First-principles data

Q: What does OFR2 give for tantalum incorporated on the germanium sublattice in CuAl2-type iron digermanide (1 in 16)?
A: The DOS within ~0.4 eV of EF is 0.478 states/eV per atom, the spin polarization around the Fermi energy is -9.21 %, the total spin magnetic moment of the cell is 10.29 Bohr magnetons and the maximum local spin moment is 1.588 Bohr magnetons.

Task: estimate the DFT (r2SCAN) result for antiperovskite InNi₃N.
Answer: DOS within ~0.4 eV of EF 0.392 states/eV per atom

Q: What does DFT (r2SCAN) give for trigonal Al₉CoMoNb in P312?
A: The DOS within ~0.4 eV of EF is 0.586 states/eV per atom.

Q: What does DFT (PBEsol) give for orthorhombic Ni₂CoTi₃ in Immm?
A: The DOS within ~0.4 eV of EF is 0.944 states/eV per atom and the TiCo–TiNi mixing energy (Immm endmembers as reference) is 8.598 meV atom⁻¹.